Simulation summary

| Formula | Space group | System | Theory | Average phonon linewidth-to-frequency ratio at 500 K from the Boltzmann transport equation with r2SCAN+U [%] |
|---|---|---|---|---|
| MgMoO4 | I4_132 | temperature: 500 | Boltzmann equation in r2SCAN+U | 6.05 |